- CuCl + HCl → CuHCl2 (gas phase, oxidative addition): ωB97M-V//ωB97X-D3(BJ) (remark: this method missed its lab check on transition metals' reaction enthalpies; a species has a lower, rearranged form; a species is a high-lying triplet, not what would really form) ΔHr(T = 298 K) 197.9 kJ/mol, reaction Gibbs energy ΔrG at 100 °C and 1 bar 235.0 kJ/mol, reaction Gibbs energy ΔrG at 200 °C and 1 bar 245.5 kJ/mol, reaction Gibbs energy ΔrG at 300 °C and 1 bar 255.8 kJ/mol, reaction Gibbs energy ΔrG at 400 °C and 1 bar 266.1 kJ/mol
- free-standing (101) slab of polar orthorhombic (Pca21) ZrO2 with 8 cation layers, polar axis c, with 1 × (3 O replaced by 2 N) on each face per 37 Å² cell, faces named by its polarization as cut: r2SCAN+rVV10 (remark: not checked against measurements; the film left that phase as it relaxed, and what it became depends on the search) average bond length d_avg in cation layer 7 counted from the face on the positive side of the polarization 2.160 angstrom, average bond length d_avg in cation layer 8 counted from the face on the positive side of the polarization 2.072 angstrom
- P4mm PbTiO3(001) ferroelectric capacitor with SrO-terminated SrMoO3(001) top and bottom electrodes in short circuit, 17 cation layers, TiO2-terminated, cubic perovskite SrMoO3 strained to match the film, abrupt interfaces, single domain: LDA on r2SCAN+rVV10 geometries (remark: the same calculation in r2SCAN+rVV10 missed its lab check; sensitive to the k-mesh; carriers spilled into the film in r2SCAN+rVV10, so barriers and fields reflect a pinned band edge, not the interface; includes any change in the interface's bonding) ΔΦB for electrons (P away from electrode − P toward electrode) 0.95 eV
- fluorinated (-111)-oriented slab of monoclinic HfO2 with 18.3 × 10¹⁴ fluorine atoms per cm², ligand transfer F* + Si(CH3)4 → CH3* + SiF(CH3)3, which hands CH3 to a top Hf atom (originally bonded to 5 F and 3 O), 1.31 nm² surface cell: RPBE//r2SCAN+rVV10 (remark: r2SCAN+rVV10 missed its lab check on barriers; a higher saddle may lie on the way; other bonds change too; the starting site has a lower form; the surface is metastable, as it has a lower form) energy barrier from the adsorbed state 2.62 eV, TS energy relative to separated reactants 2.92 eV, reverse barrier from the adsorbed products 0.78 eV
- aqueous conversion of [Sn(SO4)(OH)2(H2O)3] (octahedral, singlet, ligand bound by 1 sulfuryl O) to [Sn(SO4)(OH)2(H2O)2] (octahedral, singlet, ligand bound by 2 sulfuryl O), balanced by liquid water; ligand, in any protonation state: sulfate: r2SCAN-D4/SMD//B3LYP-D4 with no outer waters (remark: not checked against measurements) standard free energy change ΔG° at 25 °C 18.6 kJ/mol
- electron-impact fragmentation of AsO2(OH) gas into the positive ion AsO2⁺ and the negative ion OH⁻: r2SCAN-D4//ωB97X-D3(BJ) (remark: not checked against measurements) thermodynamic energy threshold E_thr at 0 K 12.23 eV
- gas-phase dissociation TaCl(OEt)⁻ → TaCl + OEt⁻: ωB97M-V//ωB97X-D3(BJ) (remark: not checked against measurements; a ground state's spin is unsure) energy change on dissociation at 0 K 4.64 eV
- bare Mo(110) versus amorphous SiO2 with 4.1 OH per nm², initial uptake of Mo(C6H6)2 after the inhibitor (dimethylamino)trimethylsilane (100 Pa; a layer with a one-molecule gap in each cell wherever it stays), precursor at 10 Pa: transition-state theory on r2SCAN+rVV10 (no better than guessing on published processes) (remark: this method missed its lab check on sticking probabilities; first steps on ideal surfaces, not a film's selectivity; one patch of a glass that a learned potential made; the slab has a lower form; this approach missed its lab check on selectivity; uptake on Mo(110) may be too high; uptake on SiO2 is rough) base-10 logarithm of the uptake rate on Mo(110) relative to SiO2 at 150 °C 21.9, base-10 logarithm of the uptake rate on Mo(110) relative to SiO2 at 250 °C 19.3
- amorphous InGaZnO4 of low density (5.24 g/cm³), H atom (neighbours Zn at 1.68 Å (which has 3 O), Zn at 1.74 Å (4 O); nearest O at 2.38 and 2.44 Å) with the most spin in its sphere at an O vacancy holding two H (charge +1; as two H on metals; the missing O was bonded to 2 In and 2 Zn; nearest metals In at 2.0 Å, In at 2.2 Å, Zn at 2.2 Å, Zn at 2.3 Å and Ga at 3.4 Å): LAK on r2SCAN geometries (remark: a learned potential made the glass; this form is never the stable one in HSE06) s-channel spin population in the atom's projector augmented-wave sphere 0.157 electrons
- ionization of [Si(C2H3O2)2(OH)2(H2O)] in water to its conjugate base [Si(C2H3O2)2(OH)3]⁻ and H⁺, ligand, in any protonation state: acetate: r2SCAN-D4/SMD//B3LYP-D4 with 12 explicit outer waters (remark: the same calculation in ωB97M-V/SMD missed its lab check; the method's mean absolute error on like measurements is 2.6 log units) pK_a at 25 °C -3.6
- dried amorphous SiO2, with strained, exposed Si and 1.4 free OH per nm², Si atom (bonded to 3 H and N; one of 3 alike) of intact adsorbed trisilylamine, coverage 0.69 per nm²: PBEsol ΔSCF on r2SCAN+rVV10 geometries (remark: not checked against measurements; one small patch, and a learned potential made the glass; the surface is metastable, as it has a lower form; at best metastable, as a reacted form is lower) ΔBE(Si 2p3/2) vs. Si bonded to 3 H and N in SiH3(NSi2H6)(g) 0.55 eV
- Si-N bond-breaking step in wet etching of SiCN (modeled by the Si(CH3)3-NHSiH3 cluster) by liquid water, in neat water with 3 additional explicit waters, direct route without adduct formation: LC-ωPBE-D3(BJ)/SMD//B3LYP-D4 (remark: this method missed its lab check; ωB97M-V's Si-N barriers are far below those from measured etch rates) largest free energy barrier at 25 °C measured from the reactants or any preceding minimum 121.2 kJ/mol, log10 of the per-bond transition state theory rate in s⁻¹ at 25 °C in pure H2O -8.4
- PbCa (No. 123), relaxed using the r2SCAN functional: HSE06 + Boltzmann transport with a constant mean free path (remark: the same calculation in r2SCAN missed its lab check; the lattice has imaginary phonons at 295 K in one or more functionals; the mean Hall coefficient's sign depends on the scattering that is assumed; so anisotropic that a polycrystal's value can lie far from the mean) apparent carrier density 1/(e·abs(⟨RH⟩)) at 295 K 4.05 ×10²² cm⁻³, Hall mobility at 295 K divided by the mean free path in nm 1.07 cm2/V·s
- gas-phase reaction Cu(P(CH3)3)Cp → Cu(P(CH3)3) + Cp: a collision-limit estimate on ωB97M(2)//PBE0-D3(BJ) with Lindemann falloff (remark: not checked against measurements) log10(k_max / s⁻¹) at 300 °C in 100 Pa N2, with k_max an upper bound on the rate constant -15.3
- *CH3C(CH3)N → *CH3C(CH2)N + *H on TaSi2(10-12) (Si-terminated): RPBE//rev-vdW-DF2 (remark: not checked against measurements; the surface itself rearranges) energy of reaction with all species adsorbed separately 0.51 eV
- amorphous In-Ga-Zn oxide (In:Ga:Zn = 5:1:3), O atom (bonded to 2 In and 2 Zn at 1.89 to 2.32 Å), defect-free, quenched sample 3: r2SCAN with semicore states (remark: such values missed their lab check; a learned potential made the glass) oxygen-17 quadrupolar coupling C_Q 0.64 MHz
- titanium monosilicide (TiSi) (No. 62), interstitial carbon atom: r2SCAN meta-GGA (remark: not checked against measurements) formation energy above that of the most favorable C site, at the Ti-rich extreme where the formation energy of a native defect falls to zero 1.73 eV, formation energy above that of the most favorable C site, at the Si-rich extreme where the formation energy of a native defect falls to zero 0.00 eV, formation energy above that of the most favorable C site, for chemical potentials at the middle of their allowed range 0.00 eV
- Pca2₁ Hf0.5Zr0.5O2 with 3.12% Sr on cation sites, compensated by vacancies on 1.56% of O sites, (001) film, in-plane biaxial strain -1%, a single quasi-random Zr16Hf15SrO63 configuration: DFT-LDA (remark: not checked against measurements) a 5.155 angstrom, b-axis lattice parameter 4.953 angstrom, c 5.074 angstrom
- clean Mo(110), reaction SiH3(NiPr2) → SiH2(NiPr2)* + H* (SiH3(NiPr2) = (diisopropylamino)silane) at a full inhibitor layer of aniline (bound by aniline → C6H6N* + ½ H2; 2.6 per nm²), less one molecule per cell,, 1.54 nm² supercell: optB88-vdW//r2SCAN+rVV10 (remark: not checked against measurements; other bonds change too) energy change of reaction from isolated reactants to adsorbed products -3.69 eV
- amorphous In-Ga-Zn-O (In:Ga:Zn = 2:2:1), O atom (bonded to 1 In, 1 Ga and 1 Zn; 2.99 Å from the defect) at interstitial H (charge -1; as a hydroxyl; nearest metals Ga at 2.3 Å, In at 2.5 Å, In at 2.7 Å, In at 2.9 Å and Zn at 3.2 Å): HSE06 on r2SCAN geometries (remark: such values missed their lab check; a learned potential made the glass; metals trap two of the electrons, and in HSE06 such forms are almost never as stable as charge +1) oxygen-17 quadrupolar coupling C_Q 4.06 MHz
- dissociation of gaseous CH3CF2 into CF2 and CH3, parent molecule: 1,1-difluoroethyl radical: PBE0-D3(BJ)//ωB97X-D3(BJ) (remark: not checked against measurements) bond dissociation energy at 0 K 2.81 eV
- amorphous AlN, reaction Al-N + H2 → Al-H + H-N of one molecule with one Al-N bond, at one 1.9 Å bond picked as typical, with the attacked Al bonded to 4 N, and the leaving N to 4 Al at angles of 112°, 116° and 121° to the bond, at the transition state: r2SCAN+rVV10 (remark: a learned potential made the glass; the attacked bond doesn't fully break) imaginary normal-mode frequency with the remainder of the glass matrix immobilized 570 cm^-1, d(Al–N) between the attacked and leaving atoms 2.11 angstrom, Al–H distance (attacked atom to the molecule's attacking atom) 1.98 angstrom, H···H distance (attacking atom of the molecule to transferred atom) 1.08 angstrom, N(leaving)–H(transferred) distance 1.22 angstrom
- amorphous oxide of Ga and Zn in the atomic ratio 1:2, O atom (bonded to 1 Ga and 2 Zn at 1.79 to 1.93 Å), defect-free quenched configuration #2: r2SCAN meta-GGA (remark: such values missed their lab check; a learned potential made the glass) oxygen-17 quadrupolar coupling C_Q 4.66 MHz, asymmetry parameter of the nuclear quadrupole interaction 0.45
- bare GaN (10-10) substrate, surface Ga atom (bonded to 3 N, and to C of the adsorbate; 0.2 Å above the adsorbate-free surface's top heavy atom) beside reacted InMe3 (split into CH3In (on Ga and N), CH3 (on N) and CH3 (on Ga)), adsorbate coverage of 1.01 per nm²: r2SCAN on r2SCAN+rVV10 geometries (remark: other products may be lower) Bader charge on Ga in the ground state 1.51 e, q_Bader(Ga) with the core hole (hole charge included) 1.81 e